Task: estimate the harmonic transition-state theory on rev-vdW-DF2 result for the reaction Ti(CH3CH(CH3)O)3* → TiO(CH3CH(CH3)O)2* + CH3CHCH3* on N/Ti-terminated TiN(100) (remark: this method missed its lab check on barriers).
Answer: log10 of the forward rate constant in s⁻¹ (200 °C) 4.4, log10 of the forward rate constant in s⁻¹ (300 °C) 5.9, log10 of the forward rate constant in s⁻¹ (400 °C) 7.0 and log10 of the backward rate constant in s⁻¹ (300 °C, per site at unit coverages) 0.5

Task: estimate the harmonic transition-state theory on r²SCAN+rVV10//rev-vdW-DF2 result for cyclo[CCCH2CHCHCHCHCH]* + * → cyclo[CCCH2CHCCHCHCH]* + H* over Rh(100) (remark: the same calculation in rev-vdW-DF2 missed its lab check on barriers).
Answer: log10 of the forward rate constant in s⁻¹ (200 °C) 9.0, log10 of the forward rate constant in s⁻¹ (300 °C) 9.7, log10 of the forward rate constant in s⁻¹ (400 °C) 10.2 and log10 of the backward rate constant in s⁻¹ (300 °C, per site at unit coverages) 8.0